B2H6/freestanding 1L-MoS2 with V_S in the top S plane at a concentration of 1 per 16 sites of that plane, coverage 0.72 × 10¹⁴ cm⁻², molecular state by r²SCAN+rVV10 -> d_min(B_ads···S_surf), nonbonded 3.43 Å, largest B-H bond length change, adsorbed minus free molecule 0.005 Å